First-principles data

We ran r2SCAN+rVV10 on a C atom (bonded to 3 F, and to Ir of the surface) of intact adsorbed CF3 on uncovered (111) face of iridium (adsorbed at an areal density of 0.98/nm²) and found that its C–F bond length is 1.36 Å, its carbon–iridium bond distance to the surface is 2.06 Å and its vertical distance above the highest heavy atom of the adsorbate-free surface is 2.2 Å.